First-principles data

Within HSE, Ba2SrCl6 [P-62m] is found to have a calculated largest eigenvalue gap in the neighborhood of the Fermi level of 5.711 eV and a calculated occupied-unoccupied gap of 5.711 eV. Within DD-RSH-CAM, an Al-for-Zn substitution (Al_Zn) in BaZn2B2O6 [P-1] (substitution level 1/6) is found to have a calculated largest eigenvalue gap in the neighborhood of the Fermi level of 3.424 eV, a calculated occupied-unoccupied gap of 2.956 eV, a total magnetization of the cell of 1 μ_B and a maximum spin magnetic moment on a single atom of 0.233 μ_B.